{"compound": "low-density a-InGaZnO₄ (ρ = 5.24 g/cm³)", "system": "Ga atom (neighbours O at 1.80, 1.86 and 1.88 Å; H at 1.64 Å; nearest metal Zn at 2.98 Å; 1.64 Å from the defect) at an O vacancy holding two H (charge 0; as two H on metals; the missing O was bonded to 2 Ga and 1 Zn; nearest metals Ga at 1.7 Å, Ga at 1.9 Å, Zn at 3.4 Å, In at 3.9 Å and Ga at 4.1 Å)", "method": "r2SCAN ΔSCF", "remark": "not checked against measurements; a learned potential made the glass", "Ga 2p XPS binding energy shift vs. the mean over Ga atoms in the defect-free film [eV]": 0.16}